Cu in No. 225, interstitial nitrogen, ground-state configuration, N adjacent to 6 Cu, N2 gas as the N reservoir by PBEsol on rescaled r2SCAN geometries (remark: the same calculation in r2SCAN missed its lab check on heats of solution) => solution energy without ZPE correction 1.88 eV, solution energy with zero-point vibrational energy (ZPVE) evaluated at the r2SCAN level 1.90 eV
TiN in No. 225, V_N–I complex, I with 6 Ti and 12 N neighbors, including N vacancy formation, chemical potentials from gaseous I2 for I and the pure element for N by RPBE on rescaled r2SCAN geometries (remark: not checked against measurements; the small cell strains the trapped impurity, raising its energy) => solution energy without ZPE correction 10.42 eV, solution energy with zero-point vibrational energy (ZPVE) evaluated at the r2SCAN level 10.46 eV
amorphous C96H54 (a-C:H, [H] = 36 at.%), one Cl2 molecule, min.-energy site, 1 cell, d(center–nearest atom) = 1.62 Å in pristine glass, min. contact d(Cl···H) = 2.01 Å by rev-vdW-DF2 on r2SCAN+rVV10 geometries (remark: not checked against measurements; the glass is a bond-switching model; for the intact gas, which may also react with the glass) => gas insertion energy E_ins (w.r.t. the free gas, negative for binding) 1.63 eV
non-crystalline SiOₓ of composition x = 1.5 (Si44O66 cell), one H2O molecule, min.-energy site, 1 cell, d(center–nearest atom) = 2.77 Å in pristine glass, min. contact d(H···O) = 1.92 Å by PBE0-D3(BJ) on r2SCAN+rVV10 geometries (remark: not checked against measurements; the glass is a bond-switching model) => gas insertion energy E_ins (w.r.t. the free gas, negative for binding) -0.57 eV
Al3Sc in No. 221, iron dopant on an aluminum site by optB86b-vdW on r2SCAN geometries (remark: not checked against measurements) => heat of solution of iron (references: bulk Fe and bulk Al) 0.43 eV
organosilicate glass (SiCOH) with CH3/Si = 2/3 (Si27C18O45H54 model), one Cl2 molecule, min.-energy site, 1 cell, d(center–nearest atom) = 1.96 Å in pristine glass, min. contact d(Cl···H) = 2.74 Å by r2SCAN+rVV10 (remark: not checked against measurements; the glass is a bond-switching model; for the intact gas, which may also react with the glass) => gas insertion energy E_ins (w.r.t. the free gas, negative for binding) -0.33 eV, zero-point correction to the dissolution energy 0.03 eV
ZrN in No. 225, molybdenum dopant on a zirconium site by optB86b-vdW on r2SCAN geometries (remark: not checked against measurements) => heat of solution of molybdenum (references: bulk Mo and bulk Zr) 3.16 eV
amorphous hydrogenated silicon carbonitride (a-SiCN:H) containing 21 at.% hydrogen (Si46N32C26H28 model), one Ne atom, min.-energy site, 1 cell, d(center–nearest atom) = 2.6 Å in pristine glass, min. contact d(Ne···H) = 2.61 Å by PBE0-D3(BJ) on r2SCAN+rVV10 geometries (remark: not checked against measurements; the glass is a bond-switching model) => gas insertion energy E_ins (w.r.t. the free gas, negative for binding) -0.08 eV
V2N in P-31m, Co on N's site, the lowest of the inequivalent sites by RPBE on r2SCAN geometries (remark: not checked against measurements) => heat of solution of cobalt (references: bulk Co, N2) 4.67 eV
TiC in Fm-3m, B trapped at a vacancy of C, B next to 6 Ti, including the vacancy's formation, B taken from B2H6 with release of H2, removed C referred to the pure element by r2SCAN+rVV10 on rescaled r2SCAN geometries (remark: not checked against measurements) => solution energy without ZPE correction 1.37 eV, solution energy with zero-point vibrational energy (ZPVE) evaluated at the r2SCAN level 1.04 eV
single Co impurity atom in a borosilicate glass of composition four B to 15 Si, charge state -1, EF at midgap, averaged over the lowest-energy site of each cell by PBEsol on r2SCAN geometries (remark: not checked against measurements; the glass is a bond-switching model) => heat of solution relative to bulk Co 5.61 eV, solution energy with a gas-phase Co atom as reference -0.21 eV
NiAl in No. 221, interstitial fluorine, most stable position, F coordination: 2 Al + 2 Ni, F precursor: HF, by-product: H2 by RPBE on rescaled r2SCAN geometries (remark: not checked against measurements) => solution energy without ZPE correction 3.09 eV, solution energy with zero-point vibrational energy (ZPVE) evaluated at the r2SCAN level 3.05 eV
non-crystalline Si4O5N2, one H2O molecule, min.-energy site, 1 cell, d(center–nearest atom) = 2.36 Å in pristine glass, min. contact d(H···O) = 1.34 Å by rev-vdW-DF2 on r2SCAN+rVV10 geometries (remark: not checked against measurements; a learned potential made the glass; bonds of the glass change; for the intact gas, which may also react with the glass) => gas insertion energy E_ins (w.r.t. the free gas, negative for binding) -1.00 eV
TaN in No. 187, V_N–B complex, B with 6 Ta neighbors, incl. vacancy formation, μ_B from α-B, μ_N from elemental N by PBEsol on rescaled r2SCAN geometries (remark: not checked against measurements) => solution energy without ZPE correction 3.06 eV
amorphous SiO2, one CO molecule, at one cell's lowest site, centred 3.26 Å from the nearest atom of the undisturbed glass, closest contact C to O 3.16 Å by PBE0-D3(BJ) on r2SCAN+rVV10 geometries (remark: not checked against measurements; a learned potential made the glass) => gas insertion energy E_ins (w.r.t. the free gas, negative for binding) -0.31 eV
an extra Ag atom in amorphous NbN, relaxed from the largest voids, mean over sites by PBEsol on r2SCAN geometries (remark: not checked against measurements; a learned potential made the glass; the glass settled further at some sites) => heat of solution relative to bulk Ag 1.20 eV
CoAl in No. 221, interstitial oxygen, most stable position, O coordination: 2 Co + 4 Al, O precursor: H2O, by-product: H2 by r2SCAN+rVV10 on rescaled r2SCAN geometries (remark: not checked against measurements; run without spin, though r2SCAN would give the crystal moments) => solution energy without ZPE correction 2.54 eV, solution energy with zero-point vibrational energy (ZPVE) evaluated at the r2SCAN level 2.31 eV
additional potassium atom in the amorphous Zr2Al2O7 matrix, charge state +1, EF at midgap, averaged over the lowest-energy site of each cell by HSE06 on r2SCAN geometries (remark: not checked against measurements; a learned potential made the glass) => solution energy with a gas-phase K atom as reference -1.60 eV
TiAl3 in No. 139, V_Ti–F complex, F adjacent to 3 Al, relative to the defect-free crystal and gas-phase F2, pure Ti as reservoir for the removed Ti by r2SCAN+rVV10 on rescaled r2SCAN geometries (remark: not checked against measurements) => solution energy without ZPE correction -0.35 eV, solution energy with zero-point vibrational energy (ZPVE) evaluated at the r2SCAN level -0.34 eV
an extra Ga atom in hydrogenated amorphous silicon nitride (SiN:H) with 20% H, charge 0, mean over cells' lowest sites by r2SCAN+rVV10 on r2SCAN geometries (remark: not checked against measurements; the glass is a bond-switching model; the guest binds to a flaw of the glass in some cells) => heat of solution relative to bulk Ga 1.38 eV, solution energy with a gas-phase Ga atom as reference -1.65 eV
WSi2 in I4/mmm, interstitial Sn by RPBE on r2SCAN geometries (remark: not checked against measurements; may not be converged with the cell's size; a lower, disordered structure isn't counted; it pushes an atom of Si off its site) => heat of solution of Sn from bulk tin 8.35 eV
Ni2Si in No. 62, interstitial fluorine, most stable position, F coordination: 1 Si + 3 Ni, F precursor: HF, by-product: H2 by r2SCAN+rVV10 on rescaled r2SCAN geometries (remark: not checked against measurements) => solution energy without ZPE correction 3.86 eV, solution energy with zero-point vibrational energy (ZPVE) evaluated at the r2SCAN level 3.80 eV
non-crystalline HfSiO4, one Kr atom, min.-energy site, 1 cell, d(center–nearest atom) = 3.32 Å in pristine glass, min. contact d(Kr···O) = 3.38 Å by r2SCAN on r2SCAN+rVV10 geometries (remark: not checked against measurements; a learned potential made the glass) => gas insertion energy E_ins (w.r.t. the free gas, negative for binding) -0.09 eV
TiSi2 in No. 70, molybdenum dopant on a silicon site by RPBE on r2SCAN geometries (remark: not checked against measurements) => heat of solution of molybdenum (references: bulk Mo and bulk Si) 1.60 eV
additional gallium atom in the amorphous AlN matrix, charge state +2, EF at midgap, averaged over the lowest-energy site of each cell by r2SCAN+rVV10 on r2SCAN geometries (remark: not checked against measurements; a learned potential made the glass; charge or spin leaves the guest in some cells) => heat of solution relative to bulk Ga 2.24 eV, solution energy with a gas-phase Ga atom as reference -0.79 eV
methylated silica glass (SiCOH) with equal numbers of methyl groups and Si atoms (simulation cell Si22C22O33H66), one N2 molecule, min.-energy site, 1 cell, d(center–nearest atom) = 2.64 Å in pristine glass, min. contact d(N···H) = 2.56 Å by PBE0-D3(BJ) on r2SCAN+rVV10 geometries (remark: not checked against measurements; the glass is a bond-switching model) => gas insertion energy E_ins (w.r.t. the free gas, negative for binding) -0.21 eV
TiB2 in P6/mmm, O trapped at a vacancy of B, O next to 1 B, including the vacancy's formation, O taken from H2O with release of H2, removed B referred to the pure element by DFT-r2SCAN (remark: not checked against measurements) => solution energy without ZPE correction 4.94 eV, E_sol (with ZPE) 4.73 eV
W in No. 229, substitutional molybdenum by RPBE on r2SCAN geometries (remark: not checked against measurements) => heat of solution of Mo from bulk molybdenum -0.01 eV
amorphous SiOCN with 11 at.% H (Si40O40N18C10H14 model), one Kr atom, min.-energy site, 1 cell, d(center–nearest atom) = 2.87 Å in pristine glass, min. contact d(Kr···H) = 2.81 Å by rev-vdW-DF2 on r2SCAN+rVV10 geometries (remark: not checked against measurements; the glass is a bond-switching model) => gas insertion energy E_ins (w.r.t. the free gas, negative for binding) -0.35 eV
TaSi2 in No. 180, copper dopant on a tantalum site by RPBE on r2SCAN geometries (remark: not checked against measurements) => heat of solution of copper (references: bulk Cu and bulk Ta) 2.99 eV
single Ga impurity atom in a borosilicate glass of composition four B to 15 Si, in the 0 charge state, mean over the most stable site of each cell by PBEsol on r2SCAN geometries (remark: not checked against measurements; the glass is a bond-switching model) => heat of solution relative to bulk Ga 2.51 eV, solution energy with a gas-phase Ga atom as reference -0.55 eV
additional platinum atom in the amorphous Ta2N matrix, seeded in the largest open-volume sites and relaxed, site-averaged by DFT-r2SCAN (remark: not checked against measurements; a learned potential made the glass) => heat of solution relative to bulk Pt -1.08 eV